We ran HSEsol on a beryllium substitutional on silicon (BeSi) in quartz (silica) (space group P3₂21) (lowest formation energy configuration for each q) (remark: not checked against measurements) and found that its relaxation volume for q = -1, E_F at the VBM is 4.5 Å3 and its V_rel (q = -1, E_F = CBM) is -12.2 Å3.